Computed values

Calculations on HfO6Sr2Ti (space group P4/mmm) ((001) in-plane biaxial strain of -2.4%) with PET-MAD-S 1.6 (machine-learned potential) yield an atomic volume of 12.5 Å^3/atom.